Relaxed structures from a DFT study of S substituting for Cu at the coincidence interface of Al-terminated θ-CuAl2(001) with Ti(0001)

They can include metastable forms and reference structures, such as a clean host or a free molecule. Learned potentials proposed many of the starting structures, and made any amorphous part.

A slab (Al60Cu29STi60, net moment 8 μB), relaxed in r2SCAN with the first 33 atoms held:
150
Lattice="6.0007 6.0007 0 -12.0015 6.0007 0 0 0 32.61" pbc="T T F"
Ti -7.492 8.605 13.248
Ti 0.922 6.165 13.272
Ti -0.301 1.353 13.446
Ti -3.84 4.972 13.382
Ti 3.599 5.186 13.503
Ti -0.138 8.637 13.491
Ti -2.746 9.723 13.536
Ti -0.957 4.064 13.693
Ti -9.323 6.45 13.74
Ti -4.796 7.582 13.754
Ti 1.766 3.114 14.02
Ti -6.548 5.341 14.112
Ti -2.065 6.854 14.126
Ti -3.009 1.9 14.181
Ti -5.499 10.45 14.173
Cu -2.578 4.207 15.581
Cu 0.561 7.338 15.555
Cu -8.02 9.751 15.587
Al -4.906 3.702 15.719
Cu -11.01 6.674 15.705
Al -6.831 7.6 15.739
Al 1.985 5.353 15.826
Al -0.518 2.738 15.978
Al -9.131 5.097 15.972
Al 4.624 6.164 15.962
Al -4.099 6.186 16.127
Cu -3.94 8.69 16.074
Al -1.425 8.85 16.081
Al -0.828 5.589 16.41
Cu -6.556 5.29 16.787
Al -9.556 8.259 16.788
Al -5.887 10.033 16.922
Al -3.26 1.994 16.977
S 2.91 5.038 5.184
Ti 5.087 5.72 6.386
Ti 0.772 4.644 6.531
Ti -2.053 5.551 6.498
Ti -7.004 4.249 6.618
Ti 2.477 6.886 6.637
Ti -7.895 7.042 6.733
Ti -2.977 8.318 6.722
Ti -5.926 8.915 6.73
Ti 1.169 1.547 6.81
Ti -3.955 3.691 6.822
Ti -9.713 4.925 7.048
Ti -1.309 2.501 7.077
Ti 3.481 3.673 7.135
Ti -0.15 7.342 7.139
Ti -4.863 6.213 7.192
Ti -5.715 10.646 8.849
Ti -5.742 3.323 8.9
Ti 1.47 3.307 8.896
Ti -1.022 4.475 8.864
Ti 3.796 5.716 8.892
Ti -3.265 2.215 9.042
Ti -6.823 5.804 8.954
Ti -9.387 6.836 9.012
Ti -2.103 6.994 8.976
Ti -4.557 8.141 9.013
Ti 1.161 5.977 9.143
Ti -2.42 9.685 9.196
Ti -0.08 1.237 9.329
Ti -7.215 8.425 9.287
Ti -3.638 4.869 9.396
Ti -0.252 7.497 10.95
Ti 3.28 3.905 10.998
Ti -1.501 2.72 11.222
Ti -9.9 5.056 11.195
Ti -5.081 6.348 11.211
Ti -6.696 4.168 11.446
Ti 2.921 6.589 11.393
Ti 0.685 4.213 11.458
Ti -1.794 5.389 11.473
Ti -7.729 6.621 11.486
Ti -10.243 7.721 11.521
Ti -5.442 8.997 11.502
Ti -6.558 11.43 11.493
Ti -4.174 3.033 11.572
Ti -2.911 7.888 11.594
Cu 3.396 4.49 17.811
Cu -5.535 7.425 17.825
Cu 0.262 1.41 17.888
Cu -2.71 4.449 17.914
Cu 0.311 7.401 17.9
Cu -2.45 10.147 17.99
Al -9.612 6.31 18.859
Al -7.685 8.32 18.941
Al -1.669 2.402 19.144
Al -4.703 3.426 19.116
Al 1.28 3.481 19.051
Al -3.664 6.408 19.116
Al 2.367 6.4 19.133
Al -4.548 9.358 19.109
Al -6.604 5.391 19.235
Al -0.654 5.387 19.166
Al -1.695 8.242 19.241
Al -6.547 11.338 19.16
Cu 3.374 4.375 20.215
Cu 0.381 1.392 20.252
Cu -8.652 4.412 20.346
Cu -2.671 4.397 20.321
Cu -5.668 7.439 20.277
Cu 0.369 7.401 20.31
Al -9.614 8.373 21.432
Al -6.616 9.451 21.449
Al -3.605 2.358 21.515
Al -6.606 3.453 21.538
Al -0.607 3.461 21.497
Al 1.303 5.344 21.474
Al -10.685 5.368 21.477
Al -4.715 5.37 21.508
Al -1.703 6.447 21.522
Al 4.299 6.447 21.452
Al -7.716 6.469 21.52
Al -3.601 8.348 21.537
Cu 0.342 1.404 22.655
Cu -8.666 4.413 22.74
Cu -2.656 4.406 22.727
Cu 3.347 4.412 22.668
Cu -5.653 7.409 22.687
Cu 0.339 7.412 22.707
Al -7.752 8.358 23.748
Al -6.612 11.335 23.749
Al 1.319 3.461 23.757
Al 2.427 6.458 23.756
Al -1.67 2.351 23.873
Al -4.702 3.451 23.898
Al -6.615 5.379 23.893
Al -0.582 5.368 23.867
Al -9.657 6.462 23.887
Al -3.605 6.464 23.872
Al -1.702 8.369 23.898
Al -4.729 9.447 23.866
Cu 0.333 1.398 25.142
Cu -8.697 4.449 25.221
Cu -2.624 4.366 25.199
Cu -5.687 7.445 25.157
Cu 0.364 7.383 25.173
Al -0.395 3.579 26.044
Al 1.579 5.329 26.049
Al -3.477 2.164 26.056
Al 2.369 2.58 26.08
Al -6.561 3.505 26.13
Al -4.725 5.362 26.128
Al 4.289 6.209 26.053
Al -1.739 6.482 26.118
Al -7.832 6.649 26.059
Al -3.582 8.314 26.114
Al -6.914 9.478 26.053
Al -4.934 11.222 26.054

A slab (Al60Cu30Ti60, net moment 7.8 μB), relaxed in r2SCAN with the first 33 atoms held:
150
Lattice="6.0007 6.0007 0 -12.0015 6.0007 0 0 0 32.61" pbc="T T F"
Ti -7.492 8.605 13.248
Ti 0.922 6.165 13.272
Ti -0.301 1.353 13.446
Ti -3.84 4.972 13.382
Ti 3.599 5.186 13.503
Ti -0.138 8.637 13.491
Ti -2.746 9.723 13.536
Ti -0.957 4.064 13.693
Ti -9.323 6.45 13.74
Ti -4.796 7.582 13.754
Ti 1.766 3.114 14.02
Ti -6.548 5.341 14.112
Ti -2.065 6.854 14.126
Ti -3.009 1.9 14.181
Ti -5.499 10.45 14.173
Cu -2.578 4.207 15.581
Cu 0.561 7.338 15.555
Cu -8.02 9.751 15.587
Al -4.906 3.702 15.719
Cu -11.01 6.674 15.705
Al -6.831 7.6 15.739
Al 1.985 5.353 15.826
Al -0.518 2.738 15.978
Al -9.131 5.097 15.972
Al 4.624 6.164 15.962
Al -4.099 6.186 16.127
Cu -3.94 8.69 16.074
Al -1.425 8.85 16.081
Al -0.828 5.589 16.41
Cu -6.556 5.29 16.787
Al -9.556 8.259 16.788
Al -5.887 10.033 16.922
Al -3.26 1.994 16.977
Ti -2.181 5.569 6.514
Ti -7.038 4.237 6.634
Ti 2.499 6.707 6.641
Ti 1.304 1.753 6.694
Ti 0.621 4.69 6.669
Ti 5.387 5.856 6.665
Ti -7.85 7.079 6.701
Ti -3.007 8.309 6.71
Ti -5.897 8.989 6.722
Ti -4.019 3.578 6.794
Ti -1.349 2.496 7.008
Ti -9.713 4.927 6.999
Ti 3.439 3.724 7.12
Ti -0.163 7.356 7.116
Ti -4.904 6.179 7.153
Ti -5.775 3.303 8.913
Ti 1.497 3.343 8.935
Ti -1.06 4.448 8.868
Ti 3.795 5.661 8.888
Ti -6.848 5.801 8.95
Ti -9.424 6.825 8.95
Ti -5.647 10.619 8.937
Ti -3.259 2.188 8.995
Ti -2.107 6.986 8.964
Ti -4.59 8.089 8.993
Ti -0.116 1.268 9.246
Ti 1.131 6.012 9.16
Ti -7.255 8.444 9.24
Ti -2.461 9.68 9.189
Ti -3.672 4.856 9.358
Ti 3.284 3.893 11.038
Ti -0.282 7.49 10.975
Ti -1.51 2.703 11.239
Ti -9.888 5.052 11.241
Ti -5.097 6.326 11.217
Ti -6.722 4.168 11.443
Ti 2.909 6.582 11.378
Ti -4.188 3.031 11.547
Ti 0.672 4.22 11.461
Ti -1.823 5.376 11.462
Ti 5.446 5.449 11.498
Ti -7.743 6.637 11.468
Ti -10.277 7.714 11.483
Ti -5.465 8.989 11.483
Ti -2.934 7.88 11.585
Cu 3.398 4.487 17.821
Cu -5.543 7.426 17.824
Cu 0.266 1.408 17.89
Cu -2.716 4.456 17.905
Cu 0.332 7.377 17.902
Cu -2.449 10.141 17.983
Al -9.605 6.313 18.861
Al -7.692 8.318 18.951
Al -1.661 2.41 19.135
Al -4.707 3.425 19.104
Al 1.291 3.476 19.062
Al -3.661 6.419 19.105
Al 2.391 6.408 19.147
Al -4.552 9.36 19.105
Al -6.598 5.392 19.228
Al -0.645 5.373 19.163
Al -1.684 8.232 19.221
Al -6.548 11.337 19.163
Cu 3.378 4.375 20.234
Cu 0.384 1.389 20.256
Cu -8.647 4.409 20.325
Cu -2.673 4.399 20.297
Cu -5.668 7.443 20.278
Cu 0.376 7.394 20.309
Al -9.617 8.376 21.445
Al -3.599 2.358 21.491
Al -6.6 3.446 21.512
Al -0.606 3.459 21.48
Al 1.302 5.345 21.486
Al -10.675 5.37 21.467
Al -4.714 5.376 21.483
Al -1.692 6.448 21.504
Al 4.312 6.445 21.463
Al -7.715 6.472 21.502
Al -3.604 8.348 21.523
Al -6.612 9.448 21.463
Cu 0.347 1.404 22.658
Cu -8.653 4.406 22.709
Cu -2.663 4.415 22.687
Cu 3.351 4.413 22.66
Cu -5.659 7.416 22.694
Cu 0.355 7.404 22.711
Al -1.71 2.352 23.834
Al 1.306 3.451 23.832
Al -7.713 8.369 23.85
Al -6.6 11.353 23.833
Al -4.712 3.466 23.863
Al -6.604 5.37 23.868
Al -0.597 5.351 23.86
Al -9.604 6.466 23.852
Al -3.6 6.474 23.857
Al 2.403 6.453 23.853
Al -1.698 8.359 23.884
Al -4.709 9.467 23.868
Cu 0.348 1.405 25.115
Cu -2.655 4.409 25.134
Cu 3.345 4.41 25.131
Cu -8.657 4.411 25.167
Cu -5.661 7.423 25.155
Cu 0.353 7.407 25.168
Al -3.548 2.317 26.079
Al -6.551 3.515 26.101
Al -0.582 3.472 26.078
Al 1.257 5.3 26.081
Al -4.721 5.353 26.1
Al -7.753 6.512 26.093
Al -1.733 6.477 26.105
Al 4.282 6.48 26.08
Al -9.596 8.346 26.1
Al -3.569 8.315 26.1
Al -6.583 9.509 26.093
Al -4.743 11.336 26.091
